DFT results

Within r2SCAN+rVV10, wz-GaN:Mg,Sn with 12.5% Mg and 12.5% Sn as percentages of all cation sites (fully relaxed, single Ga₃₆Mg₆Sn₆N₄₈ SQS) is found to have a mean net Bader charge of Ga of 1.66 e, a mean net Bader charge of Sn of 2.03 e, a mean net Bader charge of Mg of 1.70 e and a mean net Bader charge of N of -1.71 e. wurtzite GaN doped with 8.33% In on the cation sites ((0001) growth plane, 0% biaxial strain, disorder represented by a single quasi-random Ga₄₄In₄N₄₈ supercell) was studied in r2SCAN+rVV10, where its mean net Bader charge of Ga equals 1.67 e. layered hexagonal (held flat) GaN with Fe on 8.33% of the cation sites (stress-free, one quasi-random Ga44Fe4N48 cell) was studied in r2SCAN+rVV10, where its mean net Bader charge of Ga equals 1.71 e, its mean net Bader charge of Fe equals 1.54 e and its mean net Bader charge of N equals -1.69 e. (Ca, Hf) co-doped layered hexagonal GaN with 16.7% Ca and 16.7% Hf on the cation sites, layers held flat (εxx = εyy = 0% referred to the wurtzite phase's (0001) plane, one SQS realization, Ga₃₂Ca₈Hf₈N₄₈) was studied in r2SCAN+rVV10, where its mean net Bader charge of Ga equals 1.65 e, its mean net Bader charge of Ca equals 1.41 e, its mean net Bader charge of Hf equals 2.35 e and its mean net Bader charge of N equals -1.73 e.